Calculated properties

formula; space group; system; expt.; method; remark; calculated band-gap energy [eV]
orthorhombic CdZrZnSn; Pmmm; -; -; HSEsol; -; 0.00
tetragonal Ta8Pd; I4/mmm; 3 GPa; -; BLYP; -; 0.00
orthorhombic ZrIr2; Cmmm; in the unit cell of TiIr2; unstrained ZrIr2 (Laves, Fd-3m): band gap = 0 eV (a metal, no gap); r²SCAN; -; 0.00
tetragonal Ir3Li; P4/mmm; -; -; HSE; -; 0.00
hexagonal Sc3Sn; P63/mmc; -; -; HSEsol; -; 0.00
rhombohedral MgCdSeTe; R3m; -; -; DD-r2SCANH; -; 2.38
rhombohedral Ge2Sn2S3Se; R3m; -; -; r²SCAN; doubtful: it relaxed to a cell whose proportions differ from the given one's by over 8%; 0.16
Ti2TaAl3; Pmmm; -; -; HSE; -; 0.00